Computed values

compound; space group; system; functional; E_surf [J/m^2]
Tl3Br2I; P-6m2; (11-20) surface, 6.8 Å film; PET-MAD-S 1.6 (machine-learned potential); 0.16